Simulation summary

At the r2SCAN meta-GGA level, Ti2IrSi5 (C222) shows a DOS within ~0.2 eV of EF of 0.449 states/eV per atom.
At the WC level, Sc2PdCu (P4/mmm) (on the lattice of Sc2PdAg) shows a DOS within ~0.2 eV of EF of 0.836 states/eV per atom and a mean Fermi velocity ⟨vF⟩ of 4.387 10⁵ m/s.